Simulation summary

A Pb dopant on an Al site in alpha-Al₂O₃ (lowest-energy configuration for each charge state) was studied in hybrid DFT (HSE06) (remark: the supercell may bias an open shell's anisotropy; not checked against measurements), where its change in formation energy at a hydrostatic volume change of -1.5% (charge 0) equals 375 meV, its change in formation energy at a hydrostatic volume change of +1.5% (charge 0) equals -367 meV, its change in formation energy at -2% biaxial strain in the (001) plane (charge 0) equals 988 meV, its change in formation energy at +2% biaxial strain in the (001) plane (charge 0) equals -925 meV, its change in formation energy at -1% strain under uniaxial stress along [100] (charge 0) equals 168 meV and its change in formation energy at +1% strain under uniaxial stress along [100] (charge 0) equals -167 meV.

CO(ad) → C(ad) + O(ad) on Ir(211) (CO precoverage: 9.1 nm⁻²) (cell cross-section 1.09 nm^2) was studied in RPBE//rev-vdW-DF2 (remark: not checked against measurements), where its reaction energy (each species adsorbed separately) equals 2.01 eV.

Si substituting for Ti at the coincidence interface of C54 TiSi₂(001) with N-terminated TiN(111) (one antisite defect in every 1.38 nm², 7:19 surface cells coincident, 4.2° twist, TiN lattice strained by -3.1% and -3.6%, axes ordered from a (shortest) to c (longest)) was studied in DFT (PBEsol) (remark: the same calculation in r2SCAN missed its lab check; an idealized interface, with no sites tried inside the TiN; may depend strongly on the coverage; the fracture surfaces are metastable; the conductor would break within itself first), where its Rice-Wang change in the work of separation per antisite atom (negative if embrittling) (antisite atom on the TiN fracture surface) equals -3.96 eV.

Within r²SCAN on r²SCAN+rVV10 geometries, a surface Y atom (bonded to 5 O, and to O of the adsorbate; 1.5 Å below the adsorbate-free surface's top heavy atom; one of 3 alike) beside the adsorbed product of the step OH* + MeSO3H → O3SMe* + H2O on hydroxylated bixbyite Y2O3(111), with 3.1 bridging OH per nm² (coverage 0.52 per nm²) (remark: the product may have lower forms) is found to have a Bader charge of Y (ground state) of 2.21 e, a Bader charge of Y (with the core hole, counting its charge) of 2.53 e and a range of the initial-state Y 3d5/2 shifts over the like atoms (highest less lowest) of 0.21 eV.

La/F co-substituted polar orthorhombic ZrO₂, La at 6.25% of the cation sublattice and F at 3.12% of the anion sublattice (all stresses relaxed to zero, one SQS model Zr₃₀La₂O₆₂F₂, homogeneous (not domain-wall) switching with polar and spacer layers swapped) was studied in DFT-LDA (remark: the same calculation in r2SCAN+rVV10 missed its lab check; real films switch at far lower fields), where its intrinsic coercive field from the path's steepest slope (forward) equals 7.9 MV/cm and its intrinsic coercive field from the path's steepest slope (backward) equals 4.5 MV/cm.

Within binary-encounter-Bethe (BEB) theory on G0W0 levels//ωB97X-D3(BJ), gaseous In(SiH3) (name: (silyl)indium) (remark: not checked against measurements) is found to have a total electron-impact ionization cross section at 50 eV of 10.2 Å², a total electron-impact ionization cross section at 70 eV of 10.1 Å², a total electron-impact ionization cross section at 100 eV of 9.40 Å², a total electron-impact ionization cross section at 200 eV of 7.15 Å², a total electron-impact ionization cross section at 500 eV of 4.16 Å² and a total electron-impact ionization cross section at 1000 eV of 2.53 Å².

Within binary-encounter-Bethe (BEB) theory on G0W0 levels//ωB97X-D3(BJ), gaseous MoCl4(OEt) (name: tetrachloro(ethoxo)molybdenum) (remark: not checked against measurements) is found to have a peak total electron-impact ionization cross section of 26.1 Å² and an electron energy at the peak of the ionization cross section of 72 eV.

Within LAK on r²SCAN geometries, an O atom (bonded to 1 In and 3 Zn; 3.66 Å from the defect) at interstitial H (charge -1; as a hydroxyl; nearest metals Zn at 2.4 Å, Zn at 2.9 Å, In at 2.9 Å, Zn at 2.9 Å and In at 3.0 Å) in amorphous indium-zinc oxide (1:3 In:Zn) (remark: such values missed their lab check; a learned potential made the glass; it may ionize in a larger cell; metals trap two of the electrons, and in HSE06 such forms are almost never as stable as charge +1; includes a lasting rearrangement of the glass) is found to have a quadrupole coupling C_Q of ¹⁷O of -1.46 MHz.